First-principles data

Crystal & System & Method & Remark & CBM depth below vacuum [eV] \\
\hline
WS2 & sheet, +1% uniaxial strain along a shortest lattice vector & HSE06 & - & 3.88 \\
Sb$_2$SeTe$_2$ & ultrathin sheet & r2SCAN & doubtful & 4.64 \\
SnTe & sheet & RPBE & doubtful: the k-points may have missed a band edge, or a crossing of bands & 3.11 \\
MoSe$_2$ & ultrathin sheet & PBEsol & - & 3.79 \\